H at the Σ9 symmetric tilt grain boundary with [1-10] tilt axis and (221) habit plane in fcc Rh, solute concentration at the boundary of 1 atom/0.87 nm²
functional: PBEsol
remark: the same calculation in r2SCAN missed its lab check
segregation energy at the most stable site, relative to an interstitial site in bulk Rh (negative = favorable segregation): -0.34 eV